Simulation summary

With harmonic transition-state theory on optB88-vdW//rev-vdW-DF2, we obtain for SiCl2(ads) → SiCl(ads) + Cl(ads) on Si-terminated IrSi(011) (axes b < a < c) (remark: the same calculation in rev-vdW-DF2 missed its lab check on barriers) a log₁₀ of the forward rate constant k_f (s⁻¹) at 200 °C of 8.9, a log₁₀ of the forward rate constant k_f (s⁻¹) at 300 °C of 9.6, a log₁₀ of the forward rate constant k_f (s⁻¹) at 400 °C of 10.1, a log10 of the reverse reaction rate per site in s⁻¹ at unit coverages and 300 °C of 9.4 and a log10 of the reactive sticking probability at 300 °C of 0.0.

With harmonic transition-state theory on rev-vdW-DF2, we obtain for the reaction Ru(cyclo[C(CH2CH2)CHCHCHCH])(dmpd)* → Ru(dmpd)* + cyclo[C(CH2CH2)CHCHCHCH]* on Ru(10-11) (dmpd: 2,4-dimethylpentadienyl) (remark: this method missed its lab check on barriers) a log₁₀ of the forward rate constant k_f (s⁻¹) at 200 °C of 10.0, a log₁₀ of the forward rate constant k_f (s⁻¹) at 300 °C of 10.5, a log₁₀ of the forward rate constant k_f (s⁻¹) at 400 °C of 10.9 and a log10 of the reverse reaction rate per site in s⁻¹ at unit coverages and 300 °C of 7.8.

Calculations on cyclo[C(CH)CCHCHCH]* → cyclo[C(C)CCHCHCH]* + H* on Al/Sc-terminated Al3Sc(111) with harmonic transition-state theory on rev-vdW-DF2 (remark: this method missed its lab check on barriers) yield a log₁₀ of the forward rate constant k_f (s⁻¹) at 200 °C of 0.7, a log₁₀ of the forward rate constant k_f (s⁻¹) at 300 °C of 3.0, a log₁₀ of the forward rate constant k_f (s⁻¹) at 400 °C of 4.5 and a log10 of the reverse reaction rate per site in s⁻¹ at unit coverages and 300 °C of 6.9.

Calculations on the reaction Al(C2H5)3* + RhCl(CO)2* → Al(C2H5)3Cl* + Rh(CO)2* on the Al/Rh-terminated RhAl(110) surface with harmonic transition-state theory on RPBE//rev-vdW-DF2 (remark: a lower path, on which other bonds change too, may exist) yield a log10 of the forward rate coefficient in s⁻¹ per surface site at 200 °C, for unit coverages of the reactants of 8.9, a log10 of the forward rate coefficient in s⁻¹ per surface site at 300 °C, for unit coverages of the reactants of 9.6, a log10 of the forward rate coefficient in s⁻¹ per surface site at 400 °C, for unit coverages of the reactants of 10.1 and a log10 of the reverse reaction rate per site in s⁻¹ at unit coverages and 300 °C of 4.3.

Calculations on the H elimination step Mo(N(CH3)2)4(ad) → Mo(CH3NCH2)(N(CH3)2)3(ad) + H(ad) on Si-modified Mo(110) (11.4 Si adatoms/nm²) (1.75 nm² cell) with harmonic transition-state theory on rev-vdW-DF2 (remark: this method missed its lab check on clean surfaces' barriers; includes a transfer of charge that depends on the cell, and is probably overstated; may be too fast, as any rise to the separated fragments isn't counted) yield a log₁₀ of the forward rate constant k_f (s⁻¹) at 200 °C of 8.0, a log₁₀ of the forward rate constant k_f (s⁻¹) at 300 °C of 8.7 and a log₁₀ of the forward rate constant k_f (s⁻¹) at 400 °C of 9.2.

Calculations on OSiO(ads) → SiO(ads) + O(ads) on Si-terminated PtSi(011) (axes b < a < c) with harmonic transition-state theory on optB88-vdW//rev-vdW-DF2 (remark: the same calculation in rev-vdW-DF2 missed its lab check on barriers) yield a log₁₀ of the forward rate constant k_f (s⁻¹) at 200 °C of -4.6, a log₁₀ of the forward rate constant k_f (s⁻¹) at 300 °C of -1.5 and a log₁₀ of the forward rate constant k_f (s⁻¹) at 400 °C of 0.6.

With harmonic transition-state theory on RPBE//rev-vdW-DF2, we obtain for the reaction SiCl2I2* → SiCl2I* + I* on Si-terminated NbSi2(10-12) (remark: the saddle is mainly another motion than the bond's breaking; the reactant is unbound in this method, so this means little) a log₁₀ of the forward rate constant k_f (s⁻¹) at 200 °C of 9.9, a log₁₀ of the forward rate constant k_f (s⁻¹) at 300 °C of 10.3 and a log₁₀ of the forward rate constant k_f (s⁻¹) at 400 °C of 10.6.

With harmonic transition-state theory on optB88-vdW//rev-vdW-DF2, we obtain for the reaction Ti(N(CH3)2)2Cl2* + SiI3* → Ti(N(CH3)2)2Cl* + SiClI3* on Si-terminated C54-TiSi2(111) (remark: the same calculation in rev-vdW-DF2 missed its lab check on barriers; a lower path, on which other bonds change too, may exist; further bonds break past the saddle) a log10 of the forward rate coefficient in s⁻¹ per surface site at 200 °C, for unit coverages of the reactants of -4.9, a log10 of the forward rate coefficient in s⁻¹ per surface site at 300 °C, for unit coverages of the reactants of -1.7, a log10 of the forward rate coefficient in s⁻¹ per surface site at 400 °C, for unit coverages of the reactants of 0.5 and a log10 of the reverse reaction rate per site in s⁻¹ at unit coverages and 300 °C of 10.2.

Calculations on the elementary step SiH2CH3* → SiHCH3* + H* on the Ni-terminated (100) surface of δ-Ni2Si (axes b < a < c) with harmonic transition-state theory on rev-vdW-DF2 (remark: this method missed its lab check on barriers) yield a log₁₀ of the forward rate constant k_f (s⁻¹) at 200 °C of 9.8, a log₁₀ of the forward rate constant k_f (s⁻¹) at 300 °C of 10.5, a log₁₀ of the forward rate constant k_f (s⁻¹) at 400 °C of 11.0 and a log10 of the reverse reaction rate per site in s⁻¹ at unit coverages and 300 °C of 13.1.

With harmonic transition-state theory on RPBE//rev-vdW-DF2, we obtain for CCH2CH2CHCCH2CHC(a) → CCH2CH2CCCH2CHC(a) + H(a) on the Ir(211) facet a log₁₀ of the forward rate constant k_f (s⁻¹) at 200 °C of -1.3, a log₁₀ of the forward rate constant k_f (s⁻¹) at 300 °C of 1.2, a log₁₀ of the forward rate constant k_f (s⁻¹) at 400 °C of 2.9 and a log10 of the reverse reaction rate per site in s⁻¹ at unit coverages and 300 °C of -7.4.

Calculations on the reaction RhO(Cp)* → Rh(Cp)* + O* on Rh(211) with harmonic transition-state theory on r²SCAN+rVV10//rev-vdW-DF2 (remark: the same calculation in rev-vdW-DF2 missed its lab check on barriers; a bond is so stretched that an adsorbate may be little more than its pieces; the barrier may be far too high, as the path may not begin at the reactant's lowest pose; the slab's lower magnetic state isn't used) yield a log₁₀ of the forward rate constant k_f (s⁻¹) at 200 °C of 6.6, a log₁₀ of the forward rate constant k_f (s⁻¹) at 300 °C of 7.8 and a log₁₀ of the forward rate constant k_f (s⁻¹) at 400 °C of 8.6.

Calculations on the reaction RuF5* + SiH3* → RuF4* + SiH3F* on Ru/Si-terminated CsCl-type RuSi(110) with harmonic transition-state theory on RPBE//rev-vdW-DF2 (remark: the saddle has no imaginary mode on a rigid slab; further bonds break past the saddle) yield a log10 of the forward rate coefficient in s⁻¹ per surface site at 200 °C, for unit coverages of the reactants of -6.1, a log10 of the forward rate coefficient in s⁻¹ per surface site at 300 °C, for unit coverages of the reactants of -3.3, a log10 of the forward rate coefficient in s⁻¹ per surface site at 400 °C, for unit coverages of the reactants of -1.4 and a log10 of the reverse reaction rate per site in s⁻¹ at unit coverages and 300 °C of -8.7.